Computed values

Q: What does r²SCAN+rVV10 give for BaZn(CN2)2 [Pbca, orthorhombic]?
A: The magnetization M is 0.0 μB per atom.

Task: estimate the r²SCAN+rVV10 result for ZnIn2SnSb4 [Pc].
Answer: magnetization M 0.0 μB per atom

Task: estimate the r2SCAN meta-GGA result for MgMnAlS4 [Imma, orthorhombic].
Answer: magnetization M 0.6 μB per atom

Q: What does r²SCAN+rVV10 give for beta-molybdenum diboride [R-3m, rhombohedral]?
A: The magnetization M is 0.0 μB per atom.

Q: What does r2SCAN meta-GGA give for YSbO4 [P-1, triclinic]?
A: The magnetization M is 0.0 μB per atom.

Q: What does r²SCANh give for Cu16Cd7GeSi8Se24S8 [Cm, monoclinic]?
A: The magnetization M is 0.0 μB per atom.

Task: estimate the r²SCAN+rVV10 result for BeCdSn2P4 [I-4, tetragonal].
Answer: magnetization M 0.0 μB per atom

Q: What does r2SCAN meta-GGA give for Cu2InAlSe3S [P1, triclinic]?
A: The magnetization M is 0.0 μB per atom.

Q: What does HSEsol give for double perovskite Cs2AgScBr6?
A: The magnetization M is 0.0 μB per atom.

Q: What does r2SCAN meta-GGA give for LiCaNi2Ge2 [P-3m1, trigonal]?
A: The magnetization M is 0.0 μB per atom.

Q: What does r2SCAN meta-GGA give for Sr9Ca17ZnO27 [R3m, rhombohedral]?
A: The magnetization M is 0.0 μB per atom.

Task: estimate the r2SCAN meta-GGA result for HfRu3Ga2 [P-3m1, trigonal].
Answer: magnetization M 0.0 μB per atom

Q: What does r2SCAN meta-GGA give for Fe5Ni7 [C2/m, monoclinic]?
A: The magnetization M is 1.6 μB per atom.

Task: estimate the r2SCAN meta-GGA result for LaYS3 (lanthanum yttrium sulfide) [P21/m, monoclinic].
Answer: magnetization M 0.0 μB per atom

Task: estimate the r2SCAN meta-GGA result for Tl2Ag2GeTe4 [Fmm2].
Answer: magnetization M 0.0 μB per atom

Task: estimate the r2SCAN meta-GGA result for Mn3Ni2RhP3 [Amm2, orthorhombic].
Answer: magnetization M 0.0 μB per atom

Q: What does HSE06 hybrid DFT give for As2O5 [P41212]?
A: The magnetization M is 0.0 μB per atom.

Q: What does r²SCAN+rVV10 give for Y5In3 [P63/mcm, hexagonal] (remark: the magnetic order is undecided)?
A: The magnetization M is 0.0 μB per atom.

Task: estimate the HSE06 hybrid DFT result for Ba3SrN2F2 [Cm, monoclinic].
Answer: magnetization M 0.0 μB per atom

Task: estimate the r2SCAN meta-GGA result for Fe6CoSi [P4/mmm, tetragonal].
Answer: magnetization M 2.1 μB per atom

Task: estimate the r²SCAN+rVV10 result for Tl16Hg7MoTe16 [Cm, monoclinic].
Answer: magnetization M 0.0 μB per atom

Q: What does r²SCAN+rVV10 give for CdAlBO4 [I-4, tetragonal]?
A: The magnetization M is 0.0 μB per atom.

Q: What does r²SCAN+rVV10 give for AlGePo [P-3m1]?
A: The magnetization M is 0.0 μB per atom.

Q: What does r2SCAN meta-GGA give for Ag3BiSe4 [C2/m, monoclinic]?
A: The magnetization M is 0.0 μB per atom.

Q: What does r²SCAN+rVV10 give for Sc5SnTe5 [C2/m]?
A: The magnetization M is 0.0 μB per atom.

Q: What does r2SCAN meta-GGA give for ordered Hg0.25Zn0.75Te [Pmn21, orthorhombic]?
A: The magnetization M is 0.0 μB per atom.

Q: What does r2SCAN meta-GGA give for PrIr2Sb2 [P4/nmm, tetragonal] (remark: 4f moments left out)?
A: The magnetization M is 0.0 μB per atom.

Q: What does r²SCAN+rVV10 give for AgSb3 [R-3m, rhombohedral]?
A: The magnetization M is 0.0 μB per atom.

Task: estimate the HSEsol result for Al35MoN36 [P3m1, trigonal] (remark: the magnetic order is undecided).
Answer: magnetization M 0.0 μB per atom

Q: What does r2SCAN meta-GGA give for Mg4PtCu [I422, tetragonal]?
A: The magnetization M is 0.0 μB per atom.

Task: estimate the r2SCAN meta-GGA result for Ba2Zn6Ge3 [P-62m, hexagonal].
Answer: magnetization M 0.0 μB per atom

Q: What does r2SCAN meta-GGA give for TiWB [C2/m, monoclinic]?
A: The magnetization M is 0.0 μB per atom.